{"compound": "Pt-Sn compound Pt2Sn3", "space_group": "P63/mmc, hexagonal", "system": "Rh_{Sn} center (6-fold site), 16.7% Rh-doped", "method": "r2SCAN+SOC", "density of states within about 0.4 eV of the Fermi energy [states/eV per atom]": 0.464}
{"compound": "lead(IV) sulfide(001) surface", "space_group": "Pnnm, orthorhombic", "system": "10.9 Å thick film", "method": "HSE06", "mean distance to the closest neighbouring atom [Å]": 2.329, "vertical distance between the film's topmost and bottommost nuclei [Å]": 8.684, "smallest interatomic separation [Å]": 2.067}
{"compound": "indium gallium aluminum arsenide InGa2AlAs4", "space_group": "I-4, tetragonal", "system": "neutral In_{i} center, 40-atom cell, chemical potentials of the pure elements", "method": "HSE06", "remark": "doubtful: it includes the strain energy of another functional's geometry", "ΔE_f [eV]": 4.39}
{"compound": "In3AsSSe2(100) surface", "space_group": "Pmn21, orthorhombic", "system": "4.1 Å thick film", "method": "HSE06", "surface formation energy [J/m²]": 0.31}